Formula, Symmetry, Functional, Yttrium 4d density of states at the Fermi energy per eV per yttrium atom, Palladium 4d density of states at the Fermi energy per eV per palladium atom, Antimony 5s density of states at the Fermi energy per eV per antimony atom, Antimony 5p density of states at the Fermi energy per eV per antimony atom
YPd2Sb, "Fm-3m, #225", r2SCAN, 0.45, 0.15, 0.041, 0.17